First-principles data

Calculations on an O atom (bonded to 3 Ga; 3.26 Å from the defect) at interstitial H (charge -1; as H on metal; nearest metals Zn at 1.6 Å, Ga at 1.9 Å, Ga at 3.0 Å, Ga at 3.1 Å and Ga at 3.2 Å) in amorphous mixed oxide of indium, gallium and zinc in the atomic proportions 1:2:1 with r²SCAN (remark: such values missed their lab check; a learned potential made the glass; usually not the lowest form at this charge) yield a NQCC C_Q for ¹⁷O of 4.93 MHz and an EFG asymmetry parameter η of 0.60.

Calculations on an O atom (neighbours Zn at 1.90 Å (which has 2 O), Zn at 1.96 Å (4 O), Zn at 2.03 Å (5 O), Zn at 2.08 Å (4 O); 2.83 Å from the defect) at an O vacancy (charge 0; the missing O was bonded to 1 In and 2 Zn; nearest metals Zn at 1.2 Å, In at 1.8 Å, Zn at 2.5 Å, Zn at 3.3 Å and Zn at 3.3 Å) in amorphous mixed oxide of indium, gallium and zinc in the atomic proportions 2:1:3 with LAK on r2SCAN geometries (remark: such values missed their lab check; a learned potential made the glass) yield a NQCC C_Q for ¹⁷O of 1.54 MHz and an EFG asymmetry parameter η of 0.35.

Calculations on an O atom (bonded to 4 In at 2.15 to 2.37 Å) in amorphous In-Ga oxide (In:Ga = 3:1) (defect-free, quenched sample 6) with r2SCAN with semicore states (remark: such values missed their lab check; a learned potential made the glass) yield a NQCC C_Q for ¹⁷O of -2.27 MHz.

With r2SCAN with semicore states, we obtain for an O atom (bonded to 1 In and 2 Ga at 1.80 to 2.15 Å) in In-Ga-O in the amorphous phase (In:Ga at. ratio 1:2) (defect-free, melt-quenched sample 6) (remark: such values missed their lab check; a learned potential made the glass) a NQCC C_Q for ¹⁷O of 5.48 MHz.

Calculations on an O atom (bonded to 3 In and 1 Ga; 2.31 Å from the defect) at interstitial H (charge +1; as a hydroxyl; nearest metals Ga at 2.4 Å, In at 2.5 Å, In at 2.8 Å, In at 2.9 Å and In at 3.0 Å) in amorphous In-Ga-Zn oxide (In:Ga:Zn = 3:2:1) with LAK on r2SCAN geometries (remark: such values missed their lab check; a learned potential made the glass) yield a NQCC C_Q for ¹⁷O of 4.05 MHz.

With r²SCAN, we obtain for an O atom (bonded to 1 In, 1 Ga and 1 Zn; 3.92 Å from the defect) at an O vacancy (charge 0; the missing O was bonded to 1 In, 1 Ga and 1 Zn; nearest metals In at 2.3 Å, Zn at 2.3 Å, Ga at 2.6 Å, Ga at 2.6 Å and Zn at 3.2 Å) in amorphous In-Ga-Zn oxide (In:Ga:Zn = 1:4:1) (remark: such values missed their lab check; a learned potential made the glass; it may ionize in a larger cell; includes a lasting rearrangement of the glass) a NQCC C_Q for ¹⁷O of -4.78 MHz and an EFG asymmetry parameter η of 0.67.

With LAK on r2SCAN geometries, we obtain for an O atom (bonded to 2 In and 2 Zn; 3.10 Å from the defect) at an O vacancy holding one H (charge +1; as H on metal; the missing O was bonded to 2 In and 1 Zn; nearest metals Zn at 1.9 Å, In at 2.2 Å, In at 2.6 Å, Zn at 2.7 Å and In at 3.3 Å) in In-Zn-O in the amorphous phase (In:Zn at. ratio 5:1) (remark: such values missed their lab check; a learned potential made the glass; includes a lasting rearrangement of the glass) a NQCC C_Q for ¹⁷O of -3.34 MHz.

With LAK on r2SCAN geometries, we obtain for an O atom (neighbours Zn at 1.79 Å (which has 3 O), Zn at 1.91 Å (4 O), Zn at 1.91 Å (4 O); 3.02 Å from the defect) at an O vacancy (charge 0; the missing O was bonded to 1 Ga and 2 Zn; nearest metals Ga at 1.5 Å, Zn at 1.5 Å, Zn at 2.2 Å, Zn at 3.2 Å and Zn at 3.6 Å) in amorphous Ga-Zn oxide (Ga:Zn = 1:5) (remark: such values missed their lab check; a learned potential made the glass) a NQCC C_Q for ¹⁷O of 3.32 MHz and an EFG asymmetry parameter η of 0.89.

With LAK on r2SCAN geometries, we obtain for an O atom (bonded to 3 Ga and 1 Zn at 1.85 to 2.40 Å) in Ga-Zn-O in the amorphous phase (Ga:Zn at. ratio 5:1) (defect-free, melt-quenched sample 3) (remark: such values missed their lab check; a learned potential made the glass) a NQCC C_Q for ¹⁷O of 3.47 MHz.

Calculations on an O atom (bonded to 2 Ga and 1 Zn; 2.82 Å from the defect) at an O vacancy (charge +2; the missing O was bonded to 2 Ga and 1 Zn; nearest metals Zn at 1.7 Å, Ga at 2.2 Å, Ga at 2.6 Å, Ga at 3.1 Å and Zn at 3.1 Å) in amorphous Ga-Zn oxide (Ga:Zn = 2:1) with LAK on r2SCAN geometries (remark: such values missed their lab check; a learned potential made the glass; includes a lasting rearrangement of the glass) yield a NQCC C_Q for ¹⁷O of 5.59 MHz.

With LAK on r2SCAN geometries, we obtain for an O atom (bonded to 2 In and 2 Ga; 2.52 Å from the defect) at interstitial H (charge -1; as H on metal; nearest metals Ga at 1.7 Å, In at 1.9 Å, In at 2.9 Å, In at 3.2 Å and Ga at 3.6 Å) in In-Ga-O in the amorphous phase (In:Ga at. ratio 2:1) (remark: such values missed their lab check; a learned potential made the glass; usually not the lowest form at this charge) a NQCC C_Q for ¹⁷O of -2.16 MHz.

With HSE06 on r2SCAN geometries, we obtain for an O atom (bonded to 2 In, 1 Ga and 1 Zn; 3.11 Å from the defect) at an O vacancy with one H 2.3 Å away (charge -1; as H on metal; the missing O was bonded to 3 In and 1 Ga; the metals nearest to the vacant site are In at 1.9 Å, In at 1.9 Å, Ga at 2.1 Å, In at 2.6 Å and Ga at 3.6 Å) in non-crystalline InGaZnO$_{4}$ (remark: such values missed their lab check; a learned potential made the glass; it may ionize in a larger cell; metals trap two of the electrons, and in HSE06 such forms are almost never as stable as charge +1; the sign means little, as η is near 1) a NQCC C_Q for ¹⁷O of -1.04 MHz.

Calculations on an O atom (bonded to 3 Ga; 2.33 Å from the defect) at an O vacancy (charge +2; the missing O was bonded to 3 Ga; nearest metals Ga at 1.9 Å, Ga at 2.4 Å, Ga at 2.7 Å, Ga at 3.0 Å and Ga at 3.2 Å) in amorphous Ga2O3 with HSE06 on r2SCAN geometries (remark: such values missed their lab check; a learned potential made the glass) yield a NQCC C_Q for ¹⁷O of 6.27 MHz.

Calculations on an O atom (bonded to 2 Ga and 1 Zn; 2.71 Å from the defect) at an O vacancy (charge 0; the missing O was bonded to 2 Ga and 1 Zn; nearest metals Ga at 0.9 Å, Ga at 2.0 Å, Zn at 2.2 Å, Zn at 2.9 Å and Ga at 3.2 Å) in amorphous mixed oxide of indium, gallium and zinc in the atomic proportions 2:3:1 with r²SCAN (remark: such values missed their lab check; a learned potential made the glass; includes a lasting rearrangement of the glass) yield a NQCC C_Q for ¹⁷O of 4.67 MHz and an EFG asymmetry parameter η of 0.53.

Calculations on an O atom (bonded to 1 In, 1 Ga and 2 Zn; 2.51 Å from the defect) at an O vacancy holding one H (charge -1; as H on metal; the missing O was bonded to 2 In and 2 Zn; nearest metals Zn at 1.8 Å, In at 1.9 Å, In at 1.9 Å, Zn at 2.5 Å and Zn at 3.1 Å) in amorphous mixed oxide of indium, gallium and zinc in the atomic proportions 5:1:6 with HSE06 on r2SCAN geometries (remark: such values missed their lab check; a learned potential made the glass; the structure isn't a minimum in HSE06; metals trap two of the electrons, and in HSE06 such forms are almost never as stable as charge +1) yield a NQCC C_Q for ¹⁷O of -2.38 MHz.

Calculations on an O atom (bonded to 2 Ga and 1 Zn at 1.89 to 2.07 Å) in Ga-Zn-O in the amorphous phase (Ga:Zn at. ratio 1:2) (defect-free, melt-quenched sample 7) with LAK on r2SCAN geometries (remark: such values missed their lab check; a learned potential made the glass) yield a NQCC C_Q for ¹⁷O of 4.16 MHz.